Calculated properties

When Au₅Ba (space group #191) (uniaxial [11̄00] strain of +3%) is calculated with PET-OMAD-S (machine-learned potential), the energy relative to the unstrained structure is 4.141 meV atom⁻¹ and the axial stress under uniaxial loading (tensile positive) is 1.981 GPa.

When thenardite (Na2SO4) (space group Fddd) (+3% biaxial strain in the (001) plane, other dimensions held) is calculated with r2SCAN meta-GGA, the energy relative to the unstrained structure is 6.008 meV atom⁻¹ and the mean in-plane stress σ∥ (positive = tensile) is 2.725 GPa.

We ran DFT (PBEsol) on a 2D form of Sb₂SeTe₂ (+1.5% uniaxial strain along the shortest lattice vector, other dimensions fixed) and found that its energy relative to the unstrained structure is 1.261 meV atom⁻¹ and its uniaxial stress as force per unit width (positive for tension) is 0.928 N/m.

When Sn₅Ge₆Si₃ (space group #160) (-0.5% biaxial strain parallel to (0001)) is calculated with PET-OMat-S+D3(BJ) (machine-learned potential), the energy relative to the unstrained structure is 0.484 meV atom⁻¹ and the mean in-plane stress σ∥ (positive = tensile) is -0.596 GPa.